| Crystal | Space group | System | Functional | Remark | Result |
|---|---|---|---|---|---|
| monoclinic O2Zr | - | Cl atom occupying an O lattice site, O site, CN = 3 (Zr), d_avg = 2.09 Å, M = 0 μB (q = +1), 1 μB (q = 0) | DFT (r2SCAN) | such energies were too low in their lab check | E_opt (vertical), electron photoionization to the conduction band from charge 0 0.74 eV |
| bixbyite In2O3 | Ia-3 | defect pair of a Zn atom occupying an In lattice site and an interstitial H atom, on In bonded to 6 O at 2.19 Å on average, magnetization 1 μB per cell at charge +1 and 0 μB per cell at charge 0, not the lowest-energy form at charge +1 | hybrid DFT (HSE06) | the host also self-traps holes; such energies were too low in their lab check | vertical hole photoionization energy of the defect in charge state +1 0.89 eV |
| sapphire (Al2O3) | - | Cl atom occupying an O lattice site, spin-polarized, total moment 1 μB at charge state 0 and 0 μB at charge state -1 | DFT (r2SCAN) | one charge is never the lowest (negative U); such energies were too low in their lab check | E_opt (vertical), electron photoionization to the conduction band from charge -1 2.34 eV; vertical transition energy for radiative hole capture, initial charge state -1 4.81 eV |
| monoclinic HfO2 | P2_1/c | defect pair of a Lu atom occupying a Hf lattice site and a Lu atom occupying a Hf lattice site, total magnetic moment 1 μB for q = -1 and 0 μB for q = -2, metastable configuration at q = -1 | HISS | one charge is never the lowest (negative U); the pair isn't bound at some charges; the host also self-traps holes; such values missed their lab check | vertical hole photoionization energy of the defect in charge state -1 2.70 eV |
| rutile O2Ti | - | Cu atom occupying a Ti lattice site, spin-polarized, total moment 3 μB at charge state 0 and 2 μB at charge state -1 | hybrid DFT (HSE06) | the same atoms are lower as another defect; depends on the cell's size; the host also self-traps holes; such energies were too low in their lab check | vertical hole photoionization energy of the defect in charge state 0 1.56 eV |
| HfO4Zr | Pc | interstitial O, total magnetic moment 0 μB for q = +2 and 1 μB for q = +1, metastable configuration at q = +1 | HISS | a lower electronic state was found; one charge is never the lowest (negative U); the host also self-traps holes; such values missed their lab check | vertical hole photoionization energy of the defect in charge state +2 6.19 eV |
| 4H-CSi | - | defect pair of a Be atom occupying a Si lattice site and a Cl atom occupying a C lattice site, hk configuration, C(h) and Si(k) sites, total magnetic moment 1 μ_B for q = 0 and 0 μ_B for q = -1 | DFT (r2SCAN) | depends on the cell's size; such energies were too low in their lab check | E_opt (vertical), electron photoionization to the conduction band from charge -1 0.68 eV; vertical transition energy for radiative hole capture, initial charge state -1 1.93 eV |
| beta-N4Si3 | - | defect pair of an interstitial H atom and an interstitial H atom, total magnetic moment 1 μB for q = -1 and 0 μB for q = -2, metastable configuration at q = -2 | DFT (r2SCAN) | one charge is never the lowest (negative U); the pair isn't bound at some charges; such energies were too low in their lab check | E_opt (vertical), electron photoionization to the conduction band from charge -2 2.19 eV; vertical transition energy for radiative hole capture, initial charge state -2 2.80 eV |
| wurtzite AlN | - | P atom occupying an Al lattice site, total magnetic moment 1 μB for q = +1 and 0 μB for q = 0, metastable configuration at q = 0 | DFT (r2SCAN) | one charge is never the lowest (negative U); such energies were too low in their lab check | E_opt (vertical), electron photoionization to the conduction band from charge 0 3.93 eV; vertical transition energy for radiative hole capture, initial charge state 0 0.97 eV |
| hexagonal La2O3 | P-3m1 | Bi atom occupying a La lattice site, total magnetic moment 0 μB for q = 0 and 1 μB for q = -1, metastable configuration at q = 0 | DD-r²SCAN | one charge is never the lowest (negative U); such values missed their lab check | E_opt (vertical), electron photoionization to the conduction band from charge -1 3.07 eV |
| diamond-cubic Ge | Fd-3m | Pd on Ge's site, net spin 1 μB at charge -1 and 0 μB at charge -2 | hybrid DFT (HSE06) | the spin is unsure; such energies were too low in their lab check | E_opt (vertical), electron photoionization to the conduction band from charge -2 0.25 eV; vertical transition energy for radiative hole capture, initial charge state -2 0.54 eV; vertical hole photoionization energy of the defect in charge state -1 0.76 eV |